crystal & symmetry & system & theory & mean Zn–neighbor distance (12 nearest neighbors) [angstrom] \\
\hline
Au2Zn3Cu3 & Pmmn & 2 + 2 superlattice & r2SCAN & 2.725 \\